First-principles data

r²SCAN+rVV10 run on TiSi2O6 glass, one CH4 molecule, at one cell's bottleneck, in a ring of 2 Ti, 5 Si and 7 O atoms, centred 1.8 Å from the nearest atom of the undisturbed glass, closest contact H to O 1.99 Å, at the transition state (remark: a learned potential made the glass; bonds of the glass change; a lower path may be missing) finished: net Bader charge on the molecule = 0.02 e, longest molecular bond length = 1.097 Å, displacement of the most displaced atom of the amorphous host = 1.00 Å, host strain energy = 1.00 eV
DD-PBE0 on HSE06 geometries run on 4H-SiC, substitutional beryllium impurity at the silicon site complexed with a substitutional vanadium impurity at the silicon site, 4H polytype, charge 0, spin 1/2, on the hexagonal site of Si and the quasi-cubic site of Si, about C1 symmetry, nucleus: V with 4 C at 1.85 to 1.97 Å, part of the defect, 4.45 Å from the atom with the most spin (remark: not checked against measurements) finished: quadrupole coupling constant e²qQ/h for ⁵¹V = -3.70 MHz
r²SCAN molecular dynamics run on bare Ru(0001), one impact of a neutral 75 eV Ar atom, incident along the normal, aimed at a point 0.1 Å from the middle of the widest gap between the top atoms, on a line that passes 1.46 Å from Ru at the top and 1.58 Å from Ru at the top, slab at 0 K (remark: one trajectory, not a mean) finished: kinetic energy of the retained atoms at the end of the 700 fs run = 8.42 eV, ΔPE at the last time step (700 fs) = 15.54 eV, final energy loss to the surrounding solid through damping after 700 fs = 42.21 eV
PBEsol on HSE06 geometries run on β-Ga2O3, beryllium–lithium defect pair (BeGa–LiGa), charge 0, spin 1/2, on the Ga site with 4 O at a mean 1.84 Å and the Ga site with 4 O at a mean 1.84 Å, about C1 symmetry, nucleus: O with 1 Be at 1.65 Å and 2 Ga at 1.86 to 2.06 Å, 2.32 Å from the atom with the most spin finished: ¹⁷O A_iso = -46.1 MHz, anisotropic part b of the ¹⁷O hyperfine interaction (A∥ = a_iso + 2b) = -54.3 MHz, ¹⁷O quadrupolar coupling constant C_Q = 1.69 MHz, atomic spin population (Voronoi partitioning) = 0.339 electrons
rev-vdW-DF2 run on CH3CH2I adsorbed on Rh(111) precovered with 1.9 acac per nm², 1.57 nm² cell, acac: acetylacetonate (remark: this method missed its lab check on clean surfaces) finished: surface binding energy of the adsorbate, E_b (negative if bound) = -1.14 eV
LAK on r²SCAN geometries run on amorphous indium zinc oxide with an atomic In:Zn ratio of 2:1, O atom (bonded to 2 In and 1 Zn at 1.93 to 2.12 Å) (the lower in coupling of 2 such), defect-free, quenched sample 8 (remark: such values missed their lab check; a learned potential made the glass) finished: C_Q (e²qQ/h) of ¹⁷O = 3.57 MHz
r²SCAN+rVV10 run on β-Si3N4(0001) with 6.0 NH2/nm² and 6.0 NH/nm², band of the symmetric N-H stretch of weakly hydrogen-bonded NH2 bonded to Si (one mode per cell) at the reacting site after the step N-H* + Hf(NMe2)4 → N-Hf(NMe2)3* + HNMe2, 1.5 nm² cell (remark: not checked against measurements; the product may have lower forms) finished: IR band intensity per simulation cell (electric field along the surface normal) = 9.9 km/mol
HSE06 on r²SCAN+rVV10 geometries run on wurtzite GaN with Cr on 16.7% of the cation sites, stress-free, one quasi-random Ga40Cr8N48 cell, uniform polarization reversal through the layered hexagonal structure (remark: not checked against measurements) finished: transition-state energy for polarization switching, relative to the initial polar state = 327.1 meV per formula unit
PBEsol (partly with r²SCAN force constants) + T-matrix and Boltzmann transport run on zinc-blende InP, nickel at an interstitial site (Ni_i), charge +1, 1 unpaired electron, no free-carrier scattering (remark: the same calculation in r2SCAN missed its lab check on dopants that give free carriers; the defect's scattering is probably a little low; leaves out scattering by the defect's spin or reorientation; from a small supercell, whose images affect the defect strongly; sensitive to a small gap between the defect's levels) finished: lattice thermal conductivity (LTC) with 1 × 10^17 defects/cm^3 at T = 300 K = 50.9 W m⁻¹ K⁻¹, lattice thermal conductivity (LTC) with 1 × 10^18 defects/cm^3 at T = 300 K = 48.9 W m⁻¹ K⁻¹, lattice thermal conductivity at 300 K for a defect concentration of 1 × 10¹⁹ cm⁻³ = 37.9 W m⁻¹ K⁻¹, phonon thermal conductivity at 300 K and a defect density of 1 × 10²⁰ cm⁻³ = 20.0 W m⁻¹ K⁻¹, phonon heat conductivity for 1 × 10²¹ defects per cubic centimeter at 300 K = 9.47 W m⁻¹ K⁻¹
r²SCAN+rVV10 on rescaled rev-vdW-DF2 geometries run on N diffusion into the Si-terminated C49-TiSi2(021) surface, axes a < c < b, the most weakly bound atom of an adsorbed layer of 4.9 N atoms/nm² (4 per cell), with the others left on the surface, from its most stable site on the surface to that up to 2.37 Å deep (remark: not checked against measurements; the real surface would probably be partly covered by its own adatoms) finished: overall barrier height excluding zero-point energy = 1.60 eV
LAK on r²SCAN geometries run on a-In–Ga–Zn–O with cation ratio In:Ga:Zn = 1:3:2, O atom (bonded to 1 In and 3 Ga at 1.88 to 2.39 Å), defect-free, quenched sample 8 (remark: such values missed their lab check; a learned potential made the glass) finished: C_Q (e²qQ/h) of ¹⁷O = 3.00 MHz
harmonic transition-state theory on rev-vdW-DF2 run on process Hf(NH2)I3(a) → Hf(HI)(NH)I2(a) at the Hf/N-terminated HfN(100) surface (remark: this method missed its lab check on barriers) finished: log10(k_f/s⁻¹) at 200 °C = -14.3, log10(k_f/s⁻¹) at 300 °C = -9.3, log10(k_f/s⁻¹) at 400 °C = -5.7, base-10 logarithm of the reverse reaction rate constant in s⁻¹ at 300 °C = 8.9
r2SCAN run on a-In–Ga–Zn–O with cation ratio In:Ga:Zn = 1:4:1, O atom (of a hydroxyl; neighbours Ga at 1.90 Å (which has 4 O), Ga at 2.05 Å (5 O); H at 0.984 Å; 0.98 Å from the defect) at interstitial H (charge +1; as a hydroxyl; nearest metals Ga at 2.4 Å, Ga at 2.4 Å, Ga at 2.8 Å, Zn at 3.0 Å and Ga at 3.1 Å) (remark: such values missed their lab check; a learned potential made the glass) finished: C_Q (e²qQ/h) of ¹⁷O = -5.56 MHz, EFG asymmetry parameter η = 0.72
G0W0@ωB97X-D3(BJ)//ωB97X-D3(BJ) run on gaseous Pt(vtms)(CO)2, name: dicarbonyl(vinyltrimethylsilane)platinum (remark: not checked against measurements) finished: electron binding energy of occupied level 7, numbered downward from the highest with degenerate levels taken together = 11.1 eV, electron binding energy of occupied level 8, numbered downward from the highest with degenerate levels taken together = 11.5 eV, electron binding energy of occupied level 9, numbered downward from the highest with degenerate levels taken together = 13.6 eV, electron binding energy of occupied level 10, numbered downward from the highest with degenerate levels taken together = 13.7 eV, electron binding energy of occupied level 11, numbered downward from the highest with degenerate levels taken together = 14.2 eV, electron binding energy of occupied level 12, numbered downward from the highest with degenerate levels taken together = 14.6 eV
r2SCAN run on AlSc (No. 221), vacancy-mediated migration of calcium, starting from Ca on Al's site and a vacancy of Al, whose lowest pair has Ca moved to Sc's site (remark: this method missed its lab check; the whole cell distorts, so it may depend on the cell's size; an upper bound) finished: activation energy of diffusion at a fixed vacancy concentration = 2.75 eV
HSE06 ΔSCF on r²SCAN+rVV10 geometries run on bare bixbyite In2O3(111), surface In atom (bonded to 4 O, and to 2 F of the adsorbate; 1.0 Å below the adsorbate-free surface's top heavy atom) beside reacted WF6 (split into F5W (on In and O) and F (on In)), coverage 0.56 per nm² (remark: its lab check passed, but had no case like this; other products may be lower) finished: binding energy offset of the indium 3d5/2 photoemission peak from the substrate's own peak = 0.45 eV